1. orthorhombic V<sub>4</sub>C<sub>2</sub>Si in Cmcm, orthorhombic, point defect Ge<sub>Si</sub>, substituted fraction x = 1/6: DFT-r2SCAN substitution energy 0.46 eV
2. Cs4Au2AsBi in Amm2, Sn substituting for Bi, 1 in 4: DFT-r2SCAN substitution energy 0.83 eV
3. rhombohedral Sc<sub>4</sub>PdAu<sub>2</sub>Ga in R-3m, rhombohedral, point defect In<sub>Ga</sub>, substituted fraction x = 1/4: rev-vdW-DF2 (remark: doubtful: it includes the strain energy of another functional's geometry) substitution energy 0.42 eV
4. monoclinic ordered Sn<sub>0.5</sub>Ge<sub>0.1875</sub>Si<sub>0.3125</sub> in Pm, monoclinic, point defect Bi<sub>Sn</sub> (site 7 of 8), substituted fraction x = 1/16: N12 (remark: doubtful: it includes the strain energy of another functional's geometry) substitution energy 0.68 eV
5. Ta2NbN3 in P63/mmc, Sb substituting for Ta, 1 in 16: DFT-r2SCAN substitution energy 6.01 eV
6. double perovskite MgLa<sub>2</sub>GeO<sub>6</sub>, point defect Y<sub>La</sub>, substituted fraction x = 1/8: DFT-HSE06 (remark: doubtful: it includes the strain energy of another functional's geometry) substitution energy 0.28 eV
7. rhombohedral Hf<sub>3</sub>Zr<sub>4</sub>N<sub>7</sub> in R3, rhombohedral, point defect S<sub>N</sub> (site 2 of 3), substituted fraction x = 1/14: OFR2 (remark: doubtful: it includes the strain energy of another functional's geometry) substitution energy 2.59 eV
8. Hf6MnSn2 in P-62m, Bi substituting for Sn, 1 in 6: PET-OMAD-S (machine-learned potential) substitution energy 0.50 eV
9. stannite Cu<sub>2</sub>HgSiTe<sub>4</sub> in I-42m, tetragonal, point defect Au<sub>Cu</sub>, substituted fraction x = 1/8: PET-OMAD-S+D3(BJ) (machine-learned potential) substitution energy 0.37 eV
10. rhombohedral Pt<sub>3</sub>B<sub>2</sub> in R-3c, rhombohedral, point defect C<sub>B</sub>, substituted fraction x = 1/16: AM05 (remark: doubtful: it includes the strain energy of another functional's geometry) substitution energy 3.03 eV
11. tetragonal HfCo<sub>4</sub>Ge<sub>6</sub> in I-42m, tetragonal, point defect Sb<sub>Ge</sub> (site 1 of 2), substituted fraction x = 1/18: DFT-r2SCAN substitution energy 1.03 eV
12. trigonal ZrTi<sub>2</sub>SnS<sub>8</sub> in P3m1, trigonal, point defect Se<sub>S</sub> (site 2 of 8), substituted fraction x = 1/24: rVV10 substitution energy 0.65 eV
13. orthorhombic BaCa<sub>2</sub>Au<sub>2</sub> in Cmc2<sub>1</sub>, orthorhombic, point defect Rb<sub>Ba</sub>, substituted fraction x = 1/6: BLYP (remark: doubtful: it includes the strain energy of another functional's geometry) substitution energy 0.67 eV
14. ZrNi2Si2 in I4/mmm, Ir substituting for Ni, 1 in 10: r2SCAN+rVV10 substitution energy -0.16 eV
15. 1T-TiS<sub>2</sub>, point defect Lu<sub>Ti</sub>, substituted fraction x = 1/9: DFT (LDA) (remark: doubtful: it includes the strain energy of another functional's geometry) substitution energy -0.07 eV
16. hexagonal V<sub>2</sub>MoB<sub>6</sub> in P6/mmm, hexagonal, point defect Mn<sub>V</sub>, substituted fraction x = 1/6: DFT-HSE06 (remark: doubtful: it includes the strain energy of another functional's geometry) substitution energy 1.99 eV